DFT results

According to r2SCAN on HSE06 geometries, the (Zr_Al + Hf_Al) complex in 2H-aluminum nitride (charge +1, spin 1/2, about C1 symmetry, nucleus: N with 2 Al at 1.85 to 1.87 Å, 1 Hf at 2.04 Å and 1 Zr at 2.08 Å, 2.08 Å from the atom with the most spin) has a quadrupole coupling eQVzz/h of ¹⁴N of 0.86 MHz and a net spin on the atom (in its Voronoi cell) of 0.068 electrons.